Calculated properties

We ran HSE06 on an O vacancy near the interface of nitrided SiO2 on the polar faces of 4H-SiC (5.4 Å into the amorphous SiO2 from interface 2, the C face, (000-1), of 4H-SiC against nitrided SiO2, at a site bonded to 2 Si) (remark: one site in one model; a metastable level; a lower state of another sort isn't counted; this method missed its lab check) and found that its thermodynamic charge-state transition energy (+1/0) measured from the valence band top of 4H-SiC is 0.46 eV, its energy of the 4H-SiC CBM above the +1/0 transition level is 2.67 eV, its ε(+1/0) − E_VBM, a-SiO2 is 2.78 eV and its energy from the +1/0 transition level up to the amorphous SiO2 CBM is 4.69 eV. We ran r2SCAN on an interstitial H defect in the near-interface region of an Al2O3/4H-SiC(0001) stack (4.8 Å into the 4H-SiC from interface 2, the C face, (000-1), of 4H-SiC against Al2O3, bonded to 1 C + 1 Si at charge +1, bonded to 3 Si at charge -1) (remark: one site in one model; a metastable level in HSE06; the same calculation in HSE06 missed its lab check) and found that its thermodynamic charge-state transition energy (+1/0) measured from the valence band top of 4H-SiC is 1.91 eV and its thermodynamic charge-state transition energy (0/-1) measured from the valence band top of 4H-SiC is 0.80 eV.